Formula; Symmetry; Functional; Theoretical smallest direct gap [eV]
orthorhombic GeHf₃O₈; Immm; WC; 1.969